Computed values

rhombohedral Y<sub>4</sub>NiRh<sub>2</sub> [R-3m]
functional: r2SCAN
volume: 22 Å³/atom

rhombohedral NaGeP [R3m]
functional: r²SCAN+rVV10
distance to the next valence band: 0.62 eV

Cu2ZrTe2Se [C2/m]
functional: r2SCAN
elastic constant (C11): 91.8 GPa
elastic constant (C12): 28.8 GPa
elastic constant (C13): 28.2 GPa
elastic constant (C22): 103 GPa
elastic constant (C23): 29.5 GPa
elastic constant (C33): 66.2 GPa

tetragonal La<sub>2</sub>RhPt<sub>3</sub>Ge<sub>4</sub> [P-4m2]
functional: r2SCAN
mean Bader basin volume (La): 20.8 Å³
mean Bader basin volume (Rh): 19.4 Å³
mean Bader basin volume (Pt): 22.9 Å³
mean Bader basin volume (Ge): 15.6 Å³